DFT results

Q: What does r²SCAN+rVV10 give for aluminum monoxycarbide [No. 122] (temperature: 300, grain: 20)?
A: The lattice thermal conductivity in its best direction at 300 K by the Boltzmann equation in r2SCAN is 51.00 W/(m K), the mean lattice thermal conductivity with one isotope of each element at 300 K by the Boltzmann equation in r2SCAN is 45.68 W/(m K), the share of the heat-carrying phonons' scattering that is by four-phonon collisions at 300 K by the Boltzmann equation in r2SCAN is 5.5 %, the free path beyond which half of the heat is carried at 300 K by the Boltzmann equation in r2SCAN is 40.7 nm, the lattice thermal conductivity along a at 300 K by the Boltzmann equation in r2SCAN is 42.93 W/(m K) and the lattice thermal conductivity along b at 300 K by the Boltzmann equation in r2SCAN is 42.93 W/(m K).

Task: estimate the DFT-r2SCAN result for IrSi3As3 [No. 4].
Answer: volume 18.6 Å³/atom

Task: estimate the r²SCAN+rVV10 result for the (101) surface of Cs2Te2S [Pnma].
Answer: surface energy 0.26 J/m2

Q: What does DFT-r2SCAN give for rubidium niobate [No. 160]?
A: The formation energy is -2.71 eV/atom.

Task: estimate the r²SCAN+rVV10 result for Mg5Pd5Sb [No. 160].
Answer: calculated band gap 0.00 eV

Q: What does DFT-r2SCAN give for the (01-13) surface of Ta6Mo2FeBe3 [P-3m1]?
A: The surface energy is 2.74 J/m2.

Q: What does r²SCAN+rVV10 give for RbVCl6 [No. 15]?
A: The change of the mean refractive index with pressure is 127.57 10⁻³ per GPa, the largest stress-optic coefficient is 168.8 per TPa, the largest acousto-optic figure of merit for longitudinal sound is 936.19 10⁻¹⁵ s³/kg and the largest Brillouin figure n⁷p²/ρv is 7245 10⁻⁹ m² s/kg.

Q: What does DFT-HSE06 give for Be4GeTe5 [No. 156]?
A: The calculated band gap is 1.39 eV.